With DFT (PBEsol), we obtain for Sc4TiTe3 (Pm-3m) a D_calc of 5.245 g/cm^3, a mean nearest-neighbor separation of 2.891 angstrom, a unit-cell parameter a of 5.782 angstrom and an avg. NN distance at the Ti site (6 neighbors) of 2.891 angstrom.
With DFT (PBEsol), we obtain for Ca3MgAl16 (Pm) a D_calc of 2.402 g/cm^3, a mean nearest-neighbor separation of 2.736 angstrom, a unit-cell parameter a of 6.857 angstrom, a lattice parameter b of 5.740 angstrom, a unit-cell parameter c of 10.61 angstrom and a conventional unit cell angle β of 107.4 degrees.
With DFT (r2SCAN), we obtain for SnSi2O6 (C222) (P2 order with 33% unlike pairs) a D_calc of 3.151 g/cm^3, a mean nearest-neighbor separation of 1.682 angstrom, a unit-cell parameter a of 5.149 angstrom, a lattice parameter b of 9.116 angstrom and a unit-cell parameter c of 12.17 angstrom.
With DFT (r2SCAN), we obtain for AuSi4Sb2 (C2/m, monoclinic) a D_calc of 6.035 g/cm^3, a mean nearest-neighbor separation of 2.503 angstrom, a unit-cell parameter a of 13.84 angstrom, a lattice parameter b of 3.797 angstrom, a unit-cell parameter c of 6.327 angstrom and a conventional unit cell angle β of 113.8 degrees.
With DFT (r2SCAN), we obtain for Pb4SeSTe2 (I-4, tetragonal) a D_calc of 5.810 g/cm^3, a mean nearest-neighbor separation of 2.944 angstrom, a unit-cell parameter a of 6.981 angstrom, a unit-cell parameter c of 14.01 angstrom and an avg. NN distance at the Pb site (4 neighbors) of 3.032 angstrom.
With DFT (r2SCAN), we obtain for LaSiBi2 (P4/mmm, tetragonal) a D_calc of 8.704 g/cm^3, a mean nearest-neighbor separation of 3.332 angstrom, a unit-cell parameter a of 4.712 angstrom, a unit-cell parameter c of 5.026 angstrom and an avg. NN distance at the Si site (12 neighbors) of 3.407 angstrom.
With hybrid DFT (HSE06), we obtain for Tl2MnFCl3 (Immm) (remark: not the ground state) a D_calc of 5.407 g/cm^3, a mean nearest-neighbor separation of 2.627 angstrom, a unit-cell parameter a of 4.133 angstrom, a lattice parameter b of 5.194 angstrom, a unit-cell parameter c of 16.85 angstrom and an avg. NN distance at the Mn site (2 neighbors) of 2.067 angstrom.
Calculations on Al6Se5S (P3m1, trigonal) with r2SCAN+D3(BJ) yield a D_calc of 3.354 g/cm^3, a mean nearest-neighbor separation of 2.419 angstrom, a unit-cell parameter a of 3.709 angstrom, a unit-cell parameter c of 24.47 angstrom and an avg. NN distance at the Al site (4 neighbors) of 2.457 angstrom.
With r2SCAN+D3(BJ), we obtain for Ag2IrI6 (R-3, rhombohedral) a D_calc of 6.733 g/cm^3, a mean nearest-neighbor separation of 2.744 angstrom, a unit-cell parameter a of 7.236 angstrom, a unit-cell parameter c of 19.08 angstrom and a mean first-shell distance ⟨R⟩ for the I site of 2.678 angstrom.
Calculations on In3SbAs2 (Imm2) with DFT (r2SCAN) yield a D_calc of 5.566 g/cm^3, a mean nearest-neighbor separation of 2.675 angstrom, a unit-cell parameter a of 4.426 angstrom, a lattice parameter b of 13.28 angstrom, a unit-cell parameter c of 6.254 angstrom and an avg. NN distance at the Sb site (4 neighbors) of 2.814 angstrom.
With r2SCAN+D3(BJ), we obtain for Ag2O (R-3m, rhombohedral) a D_calc of 9.183 g/cm^3, a mean nearest-neighbor separation of 2.296 angstrom, a unit-cell parameter a of 3.109 angstrom, a unit-cell parameter c of 30.03 angstrom and an avg. NN distance at the Ag site (3 neighbors) of 2.305 angstrom. Measurements on Ag2O (cubic, Pn-3m) find a density of 7.14 g/cm³ (289.65 K).
With DFT (r2SCAN), we obtain for HfZr2Pt4Bi4 (Ama2, orthorhombic) a D_calc of 12.15 g/cm^3, a mean nearest-neighbor separation of 2.750 angstrom, a unit-cell parameter a of 9.231 angstrom, a lattice parameter b of 9.234 angstrom and a unit-cell parameter c of 12.69 angstrom.